Computed values

Formula	Symmetry	Functional	Result
Ba₂Sr₃As₄	P2₁/c	r²SCAN + SOC	hole-band spin splitting 0.00 meV; valence-band spin-splitting coefficient α 0.00 eV Å; conduction-band spin splitting 0.00 meV; SOC-induced spin-splitting parameter α (conduction band) 0.00 eV Å
Mg5Cu4Zn	P4/mmm	DFT (r2SCAN)	mean atomic volume 15.6 Å3/atom